Simulation summary

| formula | space group | case | method | remark | result |
|---|---|---|---|---|---|
| amorphous In-Zn-O with In:Zn = 2:1 | - | 12 O atoms (those within 4 Å of the defect) at an O vacancy (charge 0; the missing O was bonded to 2 In and 2 Zn; nearest metals In at 1.7 Å, Zn at 2.2 Å, In at 2.4 Å, Zn at 2.6 Å and Zn at 3.3 Å) | DFT (r2SCAN) | not checked against measurements; a learned potential made the glass | initial-state ⟨E_B(defect) − E_B(no defect)⟩ for the O 1s level of the same atoms 0.11 eV |
| N vacancy near the interface of Si3N4 on polar Al0.25Ga0.75N surfaces | - | 3.7 Å deep in a-Si3N4 on N-face Al0.25Ga0.75N (000-1), interface 2, 3 Si neighbours | hybrid DFT (HSE06) | one site in one model; includes a wider rearrangement of the stack; the carrier is trapped on other atoms nearby; the defect moves or rebonds away from this site; not converged with the cell's size; this method missed its lab check; includes rebonding | offset ΔQ of the potential energy minima in the configuration coordinate diagram, +3/0 22.1 amu^½ Å |
| an O vacancy holding one H in amorphous In-Ga-Zn oxide (In:Ga:Zn = 4:1:1) | - | Fermi level at the conduction band minimum, against ½O2 and ½H2 | DFT (r2SCAN) | a learned potential made the glass; not checked against measurements | standard deviation of the site-dependent formation energy for the charge state q = +1 0.37 eV |
| diamond-cubic Ge | Fd-3m, no. 227 | H at an interstitial site, 1E20 defects/cc, defect charge +1, free-carrier scattering off | HSE06 (partly with r2SCAN force constants) + T-matrix and Boltzmann transport | the same calculation in r2SCAN missed its lab check on dopants that give free carriers; rough, as an atom is too loosely held to be harmonic | loss of lattice thermal conductivity (LTC) at 300 K 14 %; increase in thermal resistivity at 300 K 2.5 m K/kW |
| single Cl-for-O substitution in a low-density model of amorphous InGaZnO4 at 5.24 g/cm³ | - | in place of an O atom that was bonded to Ga at 1.81 and 1.86 Å and Zn at 2.00 Å, Fermi level at the bottom of the conduction band, with 1/2 Cl2 and 1/2 O2 as references | hybrid DFT (HSE06) | a learned potential made the glass; not checked against measurements; one site in one model; the ion has left its site, so it's more like an interstitial near a neutral vacancy | defect formation energy E^f[X^q] for q = -1 2.69 eV |
| tetragonal ZrO2 (P42/nmc) whose cation sites are 6.25% Y and 6.25% Sc and whose O sites are 3.12% vacant for charge compensation | - | σ = 0, single SQS configuration, Zr28Y2Sc2O62 | DFT (r2SCAN) | the same calculation in r2SCAN+rVV10 missed its lab check; a more distorted form of the stress-free polar phase is lower | ΔE relative to the polar Pca2_1 phase -15.0 meV per formula unit |
| diamond cubic Si | - | complex formed by a substitutional Zn impurity and Na at an interstitial site, global-minimum configuration found for each charge state | hybrid DFT (HSE06) | - | algebraically smallest eigenvalue of P_ij, the elastic dipole tensor, in the 0 charge state (positive if the crystal expands) 6.6 eV; intermediate eigenvalue of the elastic dipole tensor in charge state 0 (positive for lattice expansion) 12.3 eV; maximum eigenvalue of the elastic dipole tensor P_ij for q = 0 (positive = expansive) 13.1 eV |
| (101)-oriented α-cristobalite SiO2 with 4.9 single surface silanol groups per square nanometer | - | etch step (*CH2)2(*O)SiF + HCl(g) → (*CH2)2SiClF + *OH (HCl breaking the Si-O back bond; CH2 in place of two of the site's O neighbours), in-plane cell area of 1.63 nm² | HSE06-D3(BJ)//r2SCAN+rVV10 | not checked against measurements | pre-reaction adsorption energy (negative = favorable) -0.51 eV; E_rxn (product minus isolated reactants) 0.43 eV |